Simulation summary

When the recoil ejection of HfCl from the surface of surface-chlorinated monoclinic HfO₂(1̄11), Cl coverage 2.3 terminal + 6.9 bridging per nm² (outward-normal kick to the whole HfCl group incl. shared ligands, 4 Hf-O, 2 Hf-Cl and 2 Cl-Hf bonds to the surface, Hf 2.16 Å below the highest atom, 1.31 nm² cell, 0 K) is calculated with DFT (r2SCAN), the mean Bader charge on the bonded Cl neighbors before the kick is -0.65 e, the mean Bader charge on the bonded Hf neighbors before the kick is 2.58 e and the mean Bader charge on the bonded O neighbors before the kick is -1.27 e.